Calculated properties

With PBE0-D3(BJ), we obtain for the gas-phase reaction TeEt2 + H2O → TeEt(OH) + C2H6 a size of the imaginary frequency along the reaction coordinate at the transition state of 1567 cm-1, a length of the O-H bond being cleaved at the first-order saddle point of 1.327 Å, a length of the Te-C bond being cleaved at the first-order saddle point of 2.637 Å, a r‡(C···H), forming of 1.306 Å and a r‡(Te···O), forming of 2.257 Å.

Calculations on the gas-phase reaction GeMe3Br → GeMe3 + Br with a collision-limit estimate on ωB97M-V//PBE0-D3(BJ) (remark: not checked against measurements) yield a log₁₀ of the upper-bound high-pressure-limit rate coefficient in s⁻¹ at 200 °C of -23.7, a log₁₀ of the upper-bound high-pressure-limit rate coefficient in s⁻¹ at 300 °C of -16.7 and a log₁₀ of the upper-bound high-pressure-limit rate coefficient in s⁻¹ at 400 °C of -11.7.

With r2SCAN with HSE06 band edges, we obtain for Cl_{i} in wurtzite beryllium oxide (under the most favourable growth conditions for the dopant, Δμ_Cl = -1.2 eV relative to the elemental phase) (remark: a lower state may be missing; the guest may have taken a host atom's site; not checked against measurements) an E_form at the VBM (q = +1) of 6.25 eV, an E_form at the VBM (q = -1) of 15.94 eV and a defect formation energy with EF halfway between the VBM and CBM of 11.04 eV.

With r2SCAN + Landauer transport, we obtain for Cl at the Σ7 (21-30)[0001] symmetric tilt grain boundary in hcp Ru (substituting for Ru, 1.64 solute atoms per nm²) (remark: this method missed its lab check on pure metals' clean boundaries) a ΔγGB (specific resistance change from the clean GB) of 0.181 fΩ m², an areal resistance of 0.757 fΩ m², a mean electron reflectance of 52.6 % and a Landauer conductance per unit area of 0.6951 ×10¹⁵ S/m².